[vdW-DF2] SrPdFeGe2 in F222: net magnetization = 0.40 μB/atom
[DFT-r2SCAN] FeCoB in No. 46: net magnetization = 1.23 μB/atom
[PBEsol+SOC] CoPt4 in No. 139: net magnetization = 0.55 μB/atom
[DFT-r2SCAN] Na2MnSnCl6 in No. 146, on the lattice of Na2MnSnBr6: net magnetization = 0.50 μB/atom